DFT-r2SCAN run on InGaZnO₄ in the amorphous phase, O atom (neighbours Ga at 1.87 Å (which has 5 O), Zn at 1.91 Å (4 O), In at 2.10 Å (5 O); 2.56 Å from the defect) at interstitial H (charge -1; as H on metal; nearest metals Zn at 1.6 Å, In at 2.0 Å, Zn at 2.5 Å, Zn at 2.5 Å and Ga at 3.0 Å) (remark: not checked against measurements; a learned potential made the glass; usually not the lowest form at this charge; without the cell's charged background, about 0.2 eV higher per unit of positive charge; with the core hole its sign may differ) finished: initial-state O 1s binding-energy shift (relative to its element's mean in the defect-free film) = -0.43 eV, initial-state O 1s binding-energy shift (relative to the same atom without the defect) = -0.73 eV